We ran transition-state theory on RPBE//r2SCAN+rVV10 on the etch step H2O2(g) → H2O (near the surface, with no covalent bond to it) + O (on its neighbour Si and a further Si), with the surface's Si-Si parted (the first reaction of H2O2 near the Ge-Si back bond of (*Si)2(*SiH)GeH; Ge in place of the reacting Si atom) on Si(100)-(2×1):H with one H on each dimer atom (1.18 nm² slab cell) (remark: r2SCAN+rVV10 missed its lab check on barriers; another bond may react more easily) and found that its base-10 logarithm of the forward rate per unoccupied site in s⁻¹, from the gas at 1 Torr, 25 °C is -14.8, its base-10 logarithm of the forward rate per unoccupied site in s⁻¹, from the gas at 1 Torr, 250 °C is -7.5 and its base-10 logarithm of the forward rate per unoccupied site in s⁻¹, from the gas at 1 Torr, 600 °C is -3.4.
We ran transition-state theory on ωB97M-V//r2SCAN+rVV10 with a CCSD(T) cluster correction on the etch step (*O)3SiF + HF(g) → (*O)2SiF2 + *OH (HF breaking the Si-O back bond, with a neighbouring group of the surface as the proton's relay) on α-cristobalite SiO2(101) with 4.9 single silanols per nm² (1.63 nm² cell) (remark: r2SCAN+rVV10 missed its lab check on barriers) and found that its base-10 logarithm of the forward rate per unoccupied site in s⁻¹, from the gas at 1 Torr, 25 °C is -23.6, its base-10 logarithm of the forward rate per unoccupied site in s⁻¹, from the gas at 1 Torr, 250 °C is -12.9, its base-10 logarithm of the forward rate per unoccupied site in s⁻¹, from the gas at 1 Torr, 600 °C is -7.1, its log10(k/s⁻¹) from the adsorbed state at 25 °C is -22.5, its log10(k/s⁻¹) from the adsorbed state at 250 °C is -7.9 and its log10(k/s⁻¹) from the adsorbed state at 600 °C is -0.2.